BaRh4Al2As2 [I4/mmm, No. 139], (001) surface by r2SCAN -> surface energy γ 0.62 J/m²
GaAs grown at 950 °C (anion share 0.5) with Be at a doping level of 10^19.4 cm⁻³ by VASP (PBEsol with hybrid band edges) -> log₁₀ of the hole density in cm⁻³ 19.40, acceptor level EA 0.0202 eV, log10 of the solid solubility limit in atoms/cm³ 20.29, solute supersaturation Δμ -0.414 eV
SiO2 with the LAU topology and 6 bridging sulfur atoms by PBE perturbation theory for the electronic part and Born charges, with r2SCAN-D4 force constants -> static permittivity 3.82
Ca in Ga30In6N36 by VASP (PBE) -> energy level above the valence-band maximum (VBM) 0.2318 eV, log₁₀ of the hole capture rate constant -5.64 cm³/s, DLTS peak temp. 103 K, emission energy 2.17 eV